{"formula": "CsCdTlCl6", "sg": "P312", "case": "(0001) biaxial strain, ε∥ = +1.5%, ε⊥ = 0", "xc": "DFT (r2SCAN)", "lowest optical phonon frequency at Γ (imaginary shown as negative) [cm⁻¹]": 41.60, "average high-frequency dielectric constant": 2.723, "long-wavelength refractive index n∞ averaged over polarisation directions": 1.650}
{"formula": "ordered VCoSi0.25Ge0.75", "sg": "P-43m", "xc": "SevenNet-0 (machine-learned potential)", "lowest optical phonon frequency at Γ (imaginary shown as negative) [cm⁻¹]": 103.0}